[r²SCAN+rVV10] polar orthorhombic (Pca21) ZrO2 with Ge on 6.25% of the cation sites, (111)-oriented film at +1% epitaxial strain, biaxial, one Zr30Ge2O64 special quasirandom structure, uniform switching in which polar layers become spacers and vice versa (remark: not checked against measurements): barrier height for polarization switching = 13.2 meV per formula unit, ΔE(reversed − initial), same dopant site occupancy = 0.0 meV per formula unit, c-axis spontaneous polarization, half the polarization change on switching = 40.2 μC cm⁻², OOP spontaneous polarization = 23.2 μC cm⁻²
[transition-state theory on optB88-vdW//r²SCAN+rVV10] methylated amorphous SiO2 with 2.8 × 10¹⁴ Si-CH3/cm² and 1.4 × 10¹⁴ OH/cm² (SiOCH model), reaction RuCpEt(CO)2 → Ru(C5H5)Et(CO)* + CO (RuCpEt(CO)2 = dicarbonyl(cyclopentadienyl)(ethyl)ruthenium) at a full inhibitor layer of acetic acid (bound by AcOH + OH* → C2H3O2* + H2O; 0.7 per nm²), cell footprint 1.45 nm², gas pressure set to 10 Pa (remark: not checked against measurements; from a constrained structure, not a true saddle; one patch of a glass that a learned potential made; the slab may have a lower form; with estimated vibrations): lg(k/s⁻¹) for the reaction starting from the adsorbed state, 250 °C = -7.7